Simulation summary

Crystal, Case, Theory, Remark, O K-edge XANES onset energy at σ = 0.25 Mb [eV], O K-edge XAS centroid (528–548 eV) [eV], Photon energy of the 1st of 2 absorption maxima at the oxygen K edge [eV], Energy position of oxygen K-edge XANES peak 2 of 2 [eV]
a-InGaZnO4 (cooling rate 270 K/ps), "O atom (of a hydroxyl; neighbours Zn at 2.04 Å (which has 5 O), In at 2.22 Å (6 O); H at 0.972 Å; 0.97 Å from the defect) at interstitial H (charge +1; as a hydroxyl; nearest metals Zn at 2.5 Å, Ga at 2.6 Å, In at 2.6 Å, Zn at 2.9 Å and In at 3.1 Å), 1 eV line broadening, absolute energy scale set by the measured peak of ZnO", r²SCAN with a full core hole, such values missed their lab check; a learned potential made the glass, 532.98, 539.02, 535.6, 537.8